Calculations on Al₃Sr₃N₅ in P1̄, No. 2 with a learned potential, on a structure that the potential relaxed and DFT didn't yield a volume after relaxation with a machine-learning interatomic potential instead of DFT of 14.52 Å³/atom, a ΔEf with both energy and relaxation from an ML potential instead of DFT of -1.260 eV/atom and a MLP-predicted formation energy with respect to competing phases for a structure relaxed by the MLP only, without DFT of -2 meV per atom.